CoGeAsO6 (space group C2/c) was studied in r2SCAN+U, where its mean Bader basin volume (Co) equals 8.0 Å³, its mean Bader basin volume (Ge) equals 5.9 Å³, its mean Bader basin volume (As) equals 5.7 Å³ and its mean Bader basin volume (O) equals 11.1 Å³.